r²SCAN run on TiMo₈ in I4/mmm finished: enthalpy of formation = -0.09 eV atom⁻¹
WC run on Al2O3 in P21/c (remark: doubtful: it includes the strain energy of another functional's geometry) finished: enthalpy of formation = -3.02 eV atom⁻¹; vs measured: Al2O3 (α, R-3c): formation enthalpy -1675.7 kJ/mol, or -3.4735 eV/atom
GGA-PBEsol run on Cd₂OTe in I4̄2d finished: enthalpy of formation = -0.63 eV atom⁻¹
SevenNet-0 (machine-learned potential) run on Ti₃IrO in Cmcm (remark: doubtful: it relaxed to a cell whose proportions differ from the given one's by over 8%) finished: enthalpy of formation = -1.33 eV atom⁻¹
rev-vdW-DF2 run on Sn₄PtS₃Se₇ in Cm, isolated sheet, number of layers: 1 (remark: doubtful: it includes the strain energy of another functional's geometry) finished: enthalpy of formation = -0.26 eV atom⁻¹
MACE-MPA-0 (machine-learned potential) run on LaYNi₇ in R3m finished: enthalpy of formation = -0.34 eV atom⁻¹
DFT-LDA run on Li₃YAs₂ in P3̄m1 (remark: doubtful: it includes the strain energy of another functional's geometry) finished: enthalpy of formation = -1.06 eV atom⁻¹
GGA-PBEsol run on Cd₅Pb₃Sn₂Se₄Te₆ in C2 finished: enthalpy of formation = -0.34 eV atom⁻¹
vdW-DF-cx run on Al6PAs5 in C2 (remark: doubtful: it includes the strain energy of another functional's geometry) finished: enthalpy of formation = -0.51 eV atom⁻¹
PET-OMAD-S (machine-learned potential) run on ScSbS2 in C2/c finished: enthalpy of formation = -1.20 eV atom⁻¹
HSE run on Ti₅Mo₃Al₄N₄ in P3m1 finished: enthalpy of formation = -0.88 eV atom⁻¹
r²SCAN run on MnFe3Co in Cm (remark: doubtful) finished: enthalpy of formation = -0.02 eV atom⁻¹
HSE run on IrNiCu₄ in P4/mmm (remark: doubtful: it includes the strain energy of another functional's geometry) finished: enthalpy of formation = 0.16 eV atom⁻¹
HSE run on BaAuGa in P2₁3 (remark: doubtful: it includes the strain energy of another functional's geometry) finished: enthalpy of formation = -0.67 eV atom⁻¹
r²SCAN run on Mg₃CdZn₂Te₃S₃ in Pm (remark: doubtful: it includes the strain energy of another functional's geometry) finished: enthalpy of formation = -0.98 eV atom⁻¹
DFT-LDA run on MoSSe in Pnnm (remark: doubtful: it includes the strain energy of another functional's geometry) finished: enthalpy of formation = -0.91 eV atom⁻¹